{"formula": "bixbyite In2O3", "sg": "Ia-3", "case": "N on O's site next to Ti on In's site, charge +3, spin 1/2, on the In site with 6 O at a mean 2.19 Å, about C1 symmetry, nucleus: In with 5 O at 2.11 to 2.18 Å, 2.63 Å from the atom with the most spin", "xc": "PBEsol on HSE06 geometries", "¹¹⁵In nuclear quadrupole coupling constant [MHz]": 270, "Voronoi spin population of the atom [electrons]": 0.013}
{"formula": "InGaZnO₄ (indium gallium zinc oxide)", "sg": "P2/m", "case": "oxygen divacancy, Ga and Zn ordered in rows, charge +1, spin 1/2, on the O site with 3 In and 1 Zn at a mean 2.12 Å and the O site with 3 In and 1 Zn at a mean 2.12 Å, about C2h symmetry, nucleus: In with 4 O at 2.17 to 2.26 Å, 3.3 Å from the atom with the most spin, mean of 2 alike", "xc": "PBEsol on HSE06 geometries", "remark": "this charge is never the stable one", "¹¹⁵In nuclear quadrupole coupling constant [MHz]": 228, "Voronoi spin population of the atom [electrons]": 0.066}